First-principles data

According to HSE, As substituting for Hg (site 1 of 2) in Cd4 Hg2 S1 Se5 (R3) (1 in 4) (remark: doubtful: it includes the strain energy of another functional's geometry) has a substitution energy of 2.56 eV.
At the r2SCAN-L level, Fe4 Hf1 Zr1 (F4̄3m) shows a density of states within about 0.4 eV of the Fermi level of 0.676 states/eV per atom, a spin polarisation near the Fermi level of -8.64 % and a largest spin moment on one atom of 2.123 μB.
According to r²SCAN, a neutral Ge vacancy (site 7 of 7) in C2 Ge7 Si5 (R3m) (42-atom cell, from the pure elements) has a formation energy of 2.75 eV.
According to r²SCAN, the (001) surface of AuHgS (C2/m) (19.4 Å film) has a mean distance to the nearest neighbour of 2.397 Å, a distance between the film's outermost nuclei of 17.45 Å and a shortest distance between two atoms of 2.310 Å.